Relaxed structures from a DFT study of these cases:
- isopropoxodimethylaluminium adsorbed on a full inhibitor layer of aniline (bound by aniline → C6H6N* + ½ H2; 2.7 per nm²) on bare W(110)
- the reaction AlMe2(OiPr) → AlC4H10O* + CH3* (AlMe2(OiPr) = isopropoxodimethylaluminium) at a full inhibitor layer of aniline (bound by aniline → C6H6N* + ½ H2; 2.7 per nm²) on bare W(110)
- the reaction AlMe2(OiPr) → AlMe(OiPr)* + Me* (AlMe2(OiPr) = isopropoxodimethylaluminium) at a full inhibitor layer of aniline (bound by aniline → C6H6N* + ½ H2; 2.7 per nm²) on bare W(110)
- the reaction [C6H5N]H* + AlMe2(OiPr) → [C6H5N]AlMe(OiPr)* + CH4 (AlMe2(OiPr) = isopropoxodimethylaluminium) at a full inhibitor layer of aniline (bound by aniline → C6H6N* + ½ H2; 2.7 per nm²) on bare W(110)
- isopropoxodimethylaluminium adsorbed on a full inhibitor layer of aniline (bound by aniline → C6H6N* + ½ H2; 2.7 per nm²), less one molecule per cell, on bare W(110)
- the reaction AlMe2(OiPr) → AlC4H10O* + CH3* (AlMe2(OiPr) = isopropoxodimethylaluminium) at a full inhibitor layer of aniline (bound by aniline → C6H6N* + ½ H2; 2.7 per nm²), less one molecule per cell, on bare W(110)

They can include metastable forms and reference structures, such as a clean host or a free molecule. Learned potentials proposed many of the starting structures, and made any amorphous part.

A slab (AlC23H31N3OW84), relaxed in r2SCAN+rVV10 with the first 42 atoms held:
143
Lattice="12.9382 0 0 -5.9863 11.47 0 0 0 25" pbc="T T F"
W 3.862 0.273 6
W 11.586 0.819 6
W 6.373 1.365 6
W 1.159 1.912 6
W 8.883 2.458 6
W 3.669 3.004 6
W -1.545 3.55 6
W 6.179 4.096 6
W 0.965 4.643 6
W 8.69 5.189 6
W 3.476 5.735 6
W -1.738 6.281 6
W 5.986 6.827 6
W 0.772 7.374 6
W 8.497 7.92 6
W 3.283 8.466 6
W -1.931 9.012 6
W 5.793 9.558 6
W 0.579 10.104 6
W -4.635 10.651 6
W 3.09 11.197 6
W 0 0 8.235
W 7.724 0.546 8.235
W 2.51 1.092 8.235
W 10.235 1.639 8.235
W 5.021 2.185 8.235
W -0.193 2.731 8.235
W 7.531 3.277 8.235
W 2.317 3.823 8.235
W 10.042 4.37 8.235
W 4.828 4.916 8.235
W -0.386 5.462 8.235
W 7.338 6.008 8.235
W 2.124 6.554 8.235
W -3.09 7.101 8.235
W 4.635 7.647 8.235
W -0.579 8.193 8.235
W 7.145 8.739 8.235
W 1.931 9.285 8.235
W -3.283 9.832 8.235
W 4.441 10.378 8.235
W -0.772 10.924 8.235
W 3.874 0.275 10.438
W 11.593 0.834 10.448
W 0.754 7.397 10.437
W 3.286 8.446 10.446
W 0.589 10.1 10.434
W 3.117 11.177 10.433
W 6.364 1.363 10.479
W 1.15 1.918 10.524
W 8.88 2.455 10.494
W 3.651 3.009 10.477
W -1.559 3.557 10.457
W 6.201 4.08 10.461
W 0.981 4.635 10.466
W 8.691 5.177 10.489
W 3.463 5.743 10.486
W -1.761 6.299 10.457
W 5.998 6.816 10.471
W 8.488 7.913 10.492
W -1.931 9.023 10.479
W 5.806 9.553 10.515
W -4.631 10.655 10.498
W 7.828 0.48 12.65
W 10.241 1.681 12.619
W 4.864 4.845 12.631
W -0.446 5.525 12.573
W -0.604 8.218 12.644
W -3.29 9.827 12.602
W 4.401 10.419 12.594
W 2.627 1.066 12.692
W 5.038 2.149 12.664
W -0.164 2.782 12.679
W 7.546 3.232 12.748
W 10.056 4.398 12.662
W 7.34 6.013 12.71
W 2.055 6.551 12.659
W -3.125 7.13 12.716
W 4.625 7.623 12.716
W 7.078 8.749 12.704
W 1.937 9.237 12.651
W -0.7 10.912 12.7
W 12.779 0.024 12.82
W 2.289 3.897 12.833
N 6.155 2.049 14.427
N 1.037 3.1 14.442
C 9.409 3.113 14.397
N 2.657 5.548 14.4
C -3.782 11.015 14.545
C 6.484 0.64 14.569
C 4.027 5.968 14.579
C -5.148 10.382 14.574
C 1.032 1.7 14.671
H 9.933 2.15 14.672
C -0.034 9.699 14.69
C 2.335 10.436 14.739
C 7.895 0.365 14.801
C 2.297 0.997 14.81
C 4.964 4.884 14.815
C 5.787 7.665 14.85
C 1.396 9.35 14.829
C -0.508 11.082 14.839
H 8.427 3.012 14.889
C 6.372 5.237 14.877
Al -1.292 6.129 14.9
C 6.795 6.598 14.902
C 4.378 7.341 14.888
H 7.812 9.333 14.89
C -0.218 1.076 15.007
H 9.945 3.907 14.958
H -3.01 10.424 15.047
H -0.722 8.949 15.089
H 3.346 10.253 15.113
C 6.647 11.141 15.062
H 0.63 3.663 15.184
O -2.648 7.236 15.214
H 11.898 1.696 15.338
H 5.943 2.529 15.302
H 7.043 4.516 15.328
H 2.104 5.524 15.254
H 8.45 1.043 15.437
H 4.588 4.024 15.361
H 7.72 6.816 15.403
H 3.67 7.99 15.385
H 1.639 8.483 15.437
H 6.044 8.587 15.359
H 3.014 1.383 15.53
H 5.796 10.651 15.516
H -1.371 11.322 15.45
H -4.174 8.191 16.163
C -3.27 7.633 16.437
H 0.539 5.176 16.529
C -0.529 5.411 16.605
H 8.793 5.657 16.662
H -2.164 9.49 16.685
H -1.029 4.477 16.891
C -2.385 8.577 17.238
C 9.261 6.426 17.279
H -0.621 6.087 17.459
H -1.439 8.099 17.499
H -2.811 5.985 17.772
H 8.546 6.725 18.048
H -2.89 8.861 18.165
